Calculated properties

When the 14 Zn atoms in non-crystalline In–Ga–Zn oxide with [In]:[Ga]:[Zn] = 3:1:1 (quenched sample no. 4, free of defects) is calculated with r2SCAN (remark: not checked against measurements; a learned potential made the glass), the standard deviation over atoms of the initial-state Zn 1s shift is 0.19 eV, the lowest initial-state Zn 1s binding-energy shift (relative to their mean) is -0.32 eV and the highest initial-state Zn 1s binding-energy shift (relative to their mean) is 0.46 eV.
When the 24 Zn atoms in amorphous In-Ga-Zn oxide (In:Ga:Zn = 3:1:2) (defect-free, quenched sample 4) is calculated with r2SCAN (remark: not checked against measurements; a learned potential made the glass), the standard deviation over atoms of the initial-state Zn 1s shift is 0.25 eV, the lowest initial-state Zn 1s binding-energy shift (relative to their mean) is -0.70 eV and the highest initial-state Zn 1s binding-energy shift (relative to their mean) is 0.37 eV.
When the 48 Zn atoms in amorphous ternary oxide containing gallium and zinc in a mole ratio of 1 to 2 (quenched sample no. 1, free of defects) is calculated with r2SCAN (remark: not checked against measurements; a learned potential made the glass), the standard deviation over atoms of the initial-state Zn 1s shift is 0.29 eV, the lowest initial-state Zn 1s binding-energy shift (relative to their mean) is -0.78 eV and the highest initial-state Zn 1s binding-energy shift (relative to their mean) is 0.70 eV.
We ran r2SCAN on the 24 Zn atoms in non-crystalline In–Ga–Zn oxide with [In]:[Ga]:[Zn] = 4:2:3 (quenched sample no. 6, free of defects) (remark: not checked against measurements; a learned potential made the glass) and found that its standard deviation over atoms of the initial-state Zn 1s shift is 0.27 eV, its lowest initial-state Zn 1s binding-energy shift (relative to their mean) is -0.74 eV and its highest initial-state Zn 1s binding-energy shift (relative to their mean) is 0.52 eV.
We ran r2SCAN on the 14 Zn atoms in non-crystalline In–Ga–Zn oxide with [In]:[Ga]:[Zn] = 2:2:1 (quenched sample no. 8, free of defects) (remark: not checked against measurements; a learned potential made the glass) and found that its standard deviation over atoms of the initial-state Zn 1s shift is 0.29 eV, its lowest initial-state Zn 1s binding-energy shift (relative to their mean) is -0.44 eV and its highest initial-state Zn 1s binding-energy shift (relative to their mean) is 0.49 eV.